With DFT-r2SCAN, we obtain for ZnMgCaSr (No. 216) a 400–700 nm absorption cross section per volume of a sphere in water in the small-particle limit of 33 μm²/μm³ and a 700–1350 nm absorption cross section per volume of a sphere in water in the small-particle limit of 8.9 μm²/μm³. Calculations on Sc2Sr2Si2O (No. 139) with DFT-r2SCAN yield a 400–700 nm absorption cross section per volume of a sphere in water in the small-particle limit of 16 μm²/μm³ and a 700–1350 nm absorption cross section per volume of a sphere in water in the small-particle limit of 5.2 μm²/μm³. Calculations on DySb (Fm-3m) with r²SCAN+rVV10 yield a 400–700 nm absorption cross section per volume of a sphere in water in the small-particle limit of 12 μm²/μm³ and a 700–1350 nm absorption cross section per volume of a sphere in water in the small-particle limit of 5.1 μm²/μm³. With DFT-r2SCAN, we obtain for RhLaGe (No. 14) a 400–700 nm absorption cross section per volume of a sphere in water in the small-particle limit of 13 μm²/μm³ and a 700–1350 nm absorption cross section per volume of a sphere in water in the small-particle limit of 4.4 μm²/μm³.